r2SCAN meta-GGA gives a Ga atom (bonded to 4 O; 3.52 Å from the defect) at an O vacancy holding one H (charge +1; as H on metal; the missing O was bonded to 3 Ga; nearest metals Ga at 1.8 Å, Ga at 2.0 Å, Ga at 2.3 Å, Zn at 3.2 Å and Ga at 3.3 Å) in non-crystalline Ga-Zn oxide of metal composition Ga:Zn = 2:1 (remark: not checked against measurements; a learned potential made the glass; without the cell's charged background, about 0.2 eV higher per unit of positive charge; with the core hole its sign may differ) an initial-state gallium 1s core-electron binding energy minus its mean value in the film without defects of 0.64 eV and an initial-state ΔBE(Ga 1s) vs. the same atom without the defect of 0.07 eV.
r²SCAN-D4//ωB97X-D3(BJ) gives the gas-phase dissociative electron attachment e⁻ + TaMeCl → TaMe⁻ + Cl (remark: not checked against measurements; a ground state's spin is unsure) a thermodynamic threshold (T = 0 K) of 4.39 eV.
B2GP-PLYP-D3(BJ)//ωB97X-D3(BJ) gives the gas-phase ion-pair formation e⁻ + MeN=CH2 → CH3NCH⁺ + H⁻ + e⁻ (parent molecule: N-methylmethanimine) (remark: not checked against measurements) a thermodynamic threshold (T = 0 K) of 9.70 eV.
rev-vdW-DF2 gives fluorine transfer from adsorbed Al(N(CH₃)₂)F to the Al/Co-terminated CoAl(110) surface leaving adsorbed Al(N(CH₃)₂) a length of the breaking Al-F bond in the transition state of 2.73 Å, a magnitude of the TS imaginary frequency with the slab atoms held fixed of 121 cm⁻¹, a net adsorbate charge at the transition state from Bader analysis of 0.07 e and a ZPE correction to the forward barrier of -0.04 eV.
r²SCAN+rVV10 with HSE06 band edges gives Mo at the B position in h-BN (remark: a charge may not be stable) a lower limit of the stable charge states of -2 e.
r2SCAN meta-GGA predicts that an O atom (neighbours Zn at 1.91 Å (which has 4 O), Zn at 2.00 Å (4 O), In at 2.21 Å (6 O), In at 2.48 Å (7 O); 2.75 Å from the defect) with the most spin in its sphere at interstitial H (charge 0; as H on metal; nearest metals Zn at 1.7 Å, Zn at 1.8 Å, Zn at 2.9 Å, In at 3.1 Å and Zn at 3.2 Å) in non-crystalline In-Zn oxide of metal composition In:Zn = 1:2 (remark: a learned potential made the glass; this form is never the stable one in HSE06) has an integrated s spin density within the atom's PAW sphere of 0.004 electrons and a p-orbital spin population in the atom's PAW sphere of 0.162 electrons.
CCSD(T)//ωB97X-D3(BJ) predicts that neutral loss of OH on electron ionization of gaseous GeCl₂(OH)₂ (products: GeCl₂(OH)⁺ + OH + 2 e⁻) (remark: not checked against measurements) has a thermodynamic threshold (T = 0 K) of 12.57 eV.
rev-vdW-DF2 gives the band of the up-and-down vibration of H bonded to three Ru (2 modes per cell) at the reacting site after the step H2 → H* + H* (H2 dissociates at a bond to H) on bare Ru(0001) (1.0 nm² cell) (remark: such values missed their lab check in r2SCAN+rVV10; the product may have lower forms) an intensity-weighted band centre (harmonic) of 1101 cm⁻¹.